Relaxed structures from a DFT study of the reaction O-H* + In(acac)3 → O-In(acac)2* + Hacac (first ligand exchange) on hydroxylated α-Al2O3(0001), with 15.3 bridging OH per nm²

They can include metastable forms, forms that only their symmetry keeps from distorting, and reference structures, such as a clean host or a free molecule. Many lattices were held, and may come from another functional. Learned potentials proposed many of the starting structures, and made any amorphous part.

A slab (49 Al, 10 C, 34 H, 1 In and 88 O atoms), relaxed in r2SCAN+rVV10 with the first 35 atoms held:
182
Lattice="12.5758 0 0 -6.2879 10.891 0 0 0 27.5" pbc="T T F"
Al 0.001 0 6
Al 8.085 1.556 6
Al 3.594 3.112 6
Al -0.897 4.668 6
Al 7.187 6.224 6
Al 2.696 7.78 6
Al -1.796 9.335 6
O 11.002 0.59 6.137
O 1.299 1.069 6.137
O 3.871 1.453 6.137
O 6.511 2.146 6.137
O 9.383 2.625 6.137
O -0.621 3.009 6.137
O 2.019 3.702 6.137
O 4.892 4.181 6.137
O 7.464 4.565 6.137
O -2.472 5.258 6.137
O 0.401 5.737 6.137
O 2.972 6.121 6.137
O 5.612 6.814 6.137
O -4.091 7.293 6.137
O -1.519 7.677 6.137
O 1.121 8.369 6.137
O 3.994 8.848 6.137
O 6.565 9.233 6.137
O -3.37 9.925 6.137
O -0.498 10.404 6.137
O 2.074 10.788 6.137
Al 5.39 1.038 7.002
Al 0.899 2.594 7.002
Al 8.984 4.149 7.002
Al 4.492 5.705 7.002
Al 0.001 7.261 7.002
Al -4.49 8.817 7.002
Al 3.594 10.373 7.002
Al 2.694 0.519 7.28
Al 10.782 2.076 7.278
Al 6.289 3.633 7.277
Al 1.797 5.187 7.282
Al -2.693 6.742 7.282
Al 5.391 8.298 7.28
Al 0.899 9.853 7.277
O 4.276 0.067 8.284
O 6.782 0.561 8.267
O 9.597 0.93 8.262
O -0.214 1.626 8.274
O 2.297 2.113 8.277
O 5.103 2.489 8.28
O 7.867 3.182 8.27
O 10.385 3.678 8.275
O 0.617 4.045 8.283
O 3.38 4.733 8.284
O 5.89 5.225 8.282
O 8.703 5.602 8.279
O -1.111 6.292 8.288
O 1.399 6.783 8.28
O 4.21 7.151 8.278
O 6.971 7.844 8.282
O -3.092 8.337 8.28
O -0.283 8.715 8.284
O 2.478 9.398 8.274
O 4.99 9.892 8.272
O -4.776 10.264 8.279
Al 12.57 0.002 9.148
Al 8.088 1.556 9.116
Al 3.587 3.108 9.149
Al 2.7 7.778 9.148
Al -0.892 4.664 9.166
Al 7.191 6.223 9.153
Al -1.798 9.333 9.157
Al 5.386 1.043 9.599
Al 0.884 2.595 9.615
Al 8.996 4.157 9.603
Al 4.491 5.705 9.613
Al 0 7.257 9.612
Al -4.499 8.818 9.614
Al 3.598 10.373 9.601
O 8.341 0.118 10.421
O 11.185 0.49 10.441
O 9.213 2.519 10.422
O 3.805 8.731 10.449
O 1.111 0.957 10.45
O 3.87 1.671 10.472
O 6.697 2.04 10.45
O -0.626 3.232 10.475
O 2.21 3.588 10.466
O 4.713 4.068 10.479
O 7.473 4.796 10.454
O -2.284 5.151 10.478
O 0.218 5.631 10.476
O 2.969 6.339 10.468
O 5.797 6.695 10.478
O 8.304 7.191 10.472
O -1.504 7.911 10.482
O 1.3 8.257 10.473
O 6.553 9.451 10.463
O -3.18 9.808 10.467
O -0.684 10.321 10.479
Al 2.667 0.502 11.378
Al 6.314 3.634 11.359
Al 1.8 5.181 11.395
Al -2.684 6.746 11.401
Al 5.389 8.294 11.414
Al 0.904 9.866 11.371
Al 10.763 2.043 11.457
Al 8.144 1.596 11.637
Al 12.544 0.02 11.708
Al 3.577 3.118 11.712
Al -0.921 4.66 11.74
Al 7.169 6.246 11.722
Al 2.671 7.802 11.711
Al -1.8 9.368 11.734
H 3.117 9.952 12.401
O 5.107 9.797 12.532
O -4.786 10.415 12.545
O 9.573 1.12 12.582
O -0.407 1.53 12.618
O 2.434 2 12.586
H 0.338 2.154 12.639
O 5.132 2.587 12.595
O 7.675 3.096 12.573
O 10.517 3.551 12.605
H 8.439 3.7 12.634
O 0.637 4.217 12.572
O 3.193 4.636 12.636
O 6.063 5.08 12.625
O 8.708 5.782 12.583
O -1.304 6.203 12.64
O 1.561 6.678 12.627
H -0.532 6.797 12.639
O 4.203 7.323 12.572
O 6.754 7.754 12.635
O -2.909 8.225 12.626
O -0.247 8.981 12.613
O 2.33 9.391 12.558
O -2.282 10.866 12.646
O 7.052 0.508 12.674
H 4.611 0.723 12.704
H 3.939 5.262 12.65
H 7.475 8.407 12.67
H 6.269 1.062 12.831
H 6.543 4.782 13.408
H 1.982 6.399 13.446
H -2.49 7.942 13.444
H 2.726 1.739 13.462
H 5.246 2.965 13.472
H 10.724 3.158 13.462
H 0.791 4.442 13.49
H 8.826 6.086 13.485
H 4.354 7.583 13.482
H -0.082 9.397 13.47
H 5.012 9.882 13.486
H -4.627 10.637 13.462
In 8.643 0.64 14.357
H 0.032 7.408 14.768
H -1.974 4.955 14.857
H 5.833 8.343 14.918
O 3.965 10.286 15.146
O 1.115 9.918 15.182
O 6.957 1.716 15.269
O 9.746 2.314 15.283
H 5.197 4.192 15.264
C 1.457 8.758 15.566
C 3.927 9.085 15.587
C 6.891 2.913 15.685
C 9.316 3.453 15.652
C -2.214 4.52 15.837
C 0.332 7.779 15.756
C 2.775 8.327 15.799
C 7.971 3.783 15.871
C 5.273 8.466 15.858
H 4.787 2.606 15.966
C 5.502 3.428 15.993
H -1.301 4.072 16.233
H 7.75 4.783 16.231
H 2.907 7.318 16.172
H -0.529 8.288 16.194
H 5.192 7.493 16.344
H 0.619 6.927 16.374
H -2.552 5.322 16.494
H 5.857 9.144 16.486
H 5.473 3.909 16.974
